Simulation summary

| crystal | case | theory | remark | ordinary Hall effect (OHE) coefficient in a weak a-axis magnetic field at 295 K (negative for electrons) [×10⁻¹⁰ m³/C] | low-field ordinary Hall coefficient RH at 295 K for B ∥ c [×10⁻¹⁰ m³/C] | low-field ordinary Hall constant at 295 K, averaged over field directions (positive if hole-like) [×10⁻¹⁰ m³/C] |
|---|---|---|---|---|---|---|
| 1T-nickel ditelluride | r2SCAN-relaxed structure | r²SCAN + Boltzmann transport with a constant relaxation time | this method missed its lab check on Hall coefficients for a constant mean free path; without dispersion, so weakly bound layers or chains may lie too far apart; a component's sign depends on the scattering that is assumed | -1.12 | -2.05 | -1.43 |